Computed values

Q: What does the RPA on formation and cohesion (on r²SCAN's orbitals) give for LaBa₂O₃ (Immm)?
A: The formation energy by the RPA is -2.82 eV per atom.

Q: What does the RPA on formation and cohesion (on r²SCAN's orbitals) give for Nb₁₀C₇ (C2/m)?
A: The formation energy by the RPA is -0.63 eV per atom and the cohesive energy by the RPA is 7.65 eV per atom.

Task: estimate the the RPA on formation and cohesion (on r²SCAN's orbitals) result for RhSrLi₂ (Pmmn).
Answer: formation energy by the RPA -0.10 eV per atom and cohesive energy by the RPA 2.61 eV per atom

Q: What does the RPA on formation and cohesion (on r²SCAN's orbitals) give for rock-salt LaAs (Fm-3m)?
A: The formation energy by the RPA is -1.67 eV per atom.
Experiment gives it a formation enthalpy of -73 kcal/mol (NaCl structure).

Q: What does the RPA on formation and cohesion (on r²SCAN's orbitals) give for Pd6BiSb (Pmma)?
A: The formation energy by the RPA is -0.36 eV per atom and the cohesive energy by the RPA is 3.70 eV per atom.

Q: What does the RPA on formation and cohesion (on r²SCAN's orbitals) give for ScGe (Cmcm)?
A: The formation energy by the RPA is -0.83 eV per atom and the cohesive energy by the RPA is 4.73 eV per atom.

Task: estimate the the RPA on formation and cohesion (on r²SCAN's orbitals) result for La₅Sb₄S (I4/m).
Answer: formation energy by the RPA -1.56 eV per atom